crystal	system	functional	remark	result
gaseous Al(CH3CH(CH2)CH3)3	10 Pa in 100 Pa N₂	ωB97M(2)//PBE0-D3(BJ)	not checked against measurements	log10 of the equilibrium fraction of formula units that are monomers (100 °C) 0.0; log10 of the equilibrium fraction of formula units that are monomers (200 °C) 0.0; log10 of the equilibrium fraction of formula units that are monomers (300 °C) 0.0; log10 of the equilibrium fraction of formula units that are monomers (400 °C) 0.0
a-HfO₂ with 6.7 F/nm²	reaction HfBr3* + F* + SiBr4(g) → HfBr4* + SiFBr3(g) at a top Hf atom (originally bonded to 5 F and 1 O), surface area of 1.19 nm² per cell	r²SCAN+rVV10	not checked against measurements; a state may be metastable; one patch of a glass that a learned potential made; the surface is metastable, as it has a lower form	reaction energy of the ligand's uptake -0.32 eV
InGaZnO₄ in the amorphous phase	Zn atom (neighbours O at 1.91, 1.98, 2.08 and 2.24 Å; H at 1.79 Å; nearest metal In at 3.08 Å; 1.79 Å from the defect) at interstitial H (charge -1; as H on metal; nearest metals Zn at 1.8 Å, In at 2.0 Å, Ga at 2.8 Å, Ga at 3.1 Å and In at 3.2 Å)	LAK ΔSCF on r²SCAN geometries	not checked against measurements; a learned potential made the glass; usually not the lowest form at this charge; without the cell's charged background, about 0.2 eV higher per unit of positive charge	core-level Zn 2p binding-energy shift (relative to its element's mean in the defect-free film) -0.31 eV
CH₃C(CH₃)NCHC* on Si-terminated CoSi₂(111)	-	optB88-vdW//rev-vdW-DF2	the same calculation in rev-vdW-DF2 missed its lab check	formation energy (against CH4(g), NH3(g) and H2(g)) 5.17 eV
the gas-phase dissociative electron attachment e⁻ + HfCpH3 → HfCpH2 + H⁻	-	ωB97M-V//ωB97X-D3(BJ)	not checked against measurements	thermochemical threshold energy at 0 K 2.62 eV
Br–In pair (neutral atoms, isolated)	energetically lowest electronic state obtained	scalar-relativistic r²SCAN	-	highest occupied orbital energy (2.2 Å apart) -5.91 eV
Cl–Kr pair (neutral atoms, isolated)	energetically lowest electronic state obtained	scalar-relativistic r²SCAN	-	highest occupied orbital energy (1.8 Å apart) -3.39 eV; highest occupied orbital energy (2 Å apart) -4.99 eV; highest occupied orbital energy (2.2 Å apart) -6.36 eV; highest occupied orbital energy (2.4 Å apart) -7.43 eV; highest occupied orbital energy (2.6 Å apart) -7.79 eV; highest occupied orbital energy (2.8 Å apart) -7.94 eV
rearranged form of fluorinated rutile TiO2(110), with terminal F and bridging F, after adsorbing 0.9 HF per nm²	reaction HF(g) → HF(surface, split or whole), 1.15 nm² cell	HSE06//r²SCAN+rVV10	not checked against measurements; sensitive to the slab's thickness	mean reaction energy (from zero up to this coverage) -0.68 eV
(Sc, Ta)-codoped t-Hf₀.₅Zr₀.₅O₂ (P42/nmc) with dopants on 6.25% and 6.25% of cation sites, respectively	σ = 0, single SQS configuration, Hf₁₄Zr₁₄Sc₂Ta₂O₆₄	r²SCAN	the same calculation in r2SCAN+rVV10 missed its lab check	mean static permittivity (at fixed strain) 70.6; lowest principal static permittivity (at fixed strain) 18.3; middle principal static permittivity (at fixed strain) 92.6; highest principal static permittivity (at fixed strain) 101.0
Hf₀.₅Zr₀.₅O₂:Sc (Pca2₁, 18.8% cation-site substitution, 4.69% of O sites vacant for charge balance)	σ = 0, Hf₁₃Zr₁₃Sc₆O₆₁ SQS (one configuration), monodomain, direction 1 = longest axis, direction 3 = +P defined from the fluorite structure	r²SCAN+rVV10	the polar phase is strongly distorted; a more distorted form of the stress-free polar phase is lower; functionals disagree widely	clamped-ion piezoelectric constant e33 0.45 C/m²; internal-strain part of the piezoelectric constant e33 -0.34 C/m²
β-Si3N4(0001) with 6.0 NH2 and 6.0 NH per nm², after adsorbing 0.7 HCl per nm²	1.50 nm² cell	rev-vdW-DF2//r²SCAN+rVV10	-	shift of the vacuum level from the unmodified surface (against the potential deep in the slab) 0.82 eV
oxidation of the Si-H bond in the SiGe cluster model SiH(GeH₃)F-H by aqueous peracetic acid	explicit solvation by 3 extra waters, 1 molar etchant, oxidation in more than one elementary step	ωB97M-V/SMD//B3LYP-D4	this method missed its lab check	Gibbs energy of the reactant complex relative to the separated reactants (25 °C) 22.0 kJ/mol; Gibbs energy of the first transition state relative to the separated reactants (Si-O forms and H transfer, 25 °C) 37.7 kJ/mol; Gibbs energy of the intermediate relative to the separated reactants (adduct, 25 °C) 37.6 kJ/mol; Gibbs energy of the second transition state relative to the separated reactants (H-O forms, Si-H breaks, O-O breaks and H transfer, 25 °C) 90.4 kJ/mol; Gibbs energy of the product complex relative to the separated reactants (25 °C) -426.3 kJ/mol
perovskite SrTiO₃ with 3 Sr replaced by Ba in a supercell of 4 formula units	lowest arrangement found, (001) film clamped to the lattice of SrRuO3, space group P4mm	r²SCAN+rVV10	not checked against measurements; for one orientation of the dopants	strain energy relative to the stress-free cell 19.1 meV per formula unit; mean in-plane stress (positive if tensile) -3.5 GPa; imposed biaxial strain (positive if tensile) -1.72 %
anatase TiO2 with 1 La for Ti and 1 V for Ti in 8 formula units	lowest arrangement found, stress-free, space group Cm, the ideal anatase cell's axes a ≤ b	LDA	the same calculation in PBEsol on the r2SCAN+rVV10 structure missed its lab check; functionals give different space groups	optical permittivity along a 6.39; optical permittivity along b 6.26; optical permittivity along c 5.60
the reaction CH3C(C)CH* → CH3CC* + CH* on Ni(111)	-	rev-vdW-DF2	-	C-C distance in the transition state (breaking bond) 2.04 Å; magnitude of the transition state's imaginary frequency (rigid slab) 268 cm-1; net Bader charge on the adsorbate in the transition state -0.86 e; zero-point correction to the forward barrier -0.07 eV
a-InGaZnO (In:Ga:Zn = 1:1:4)	In atom (bonded to 5 O; 2.80 Å from the defect) at interstitial H (charge -1; as a hydroxyl; nearest metals Zn at 2.5 Å, Zn at 2.6 Å, In at 2.7 Å, In at 2.8 Å and Zn at 2.9 Å)	r²SCAN	such values missed their lab check, which had only other elements; a learned potential made the glass; it may ionize in a larger cell; metals trap two of the electrons, and in HSE06 such forms are almost never as stable as charge +1; the sign means little, as η is near 1	quadrupole coupling C_Q of ¹¹⁵In -130 MHz; field-gradient asymmetry η 0.95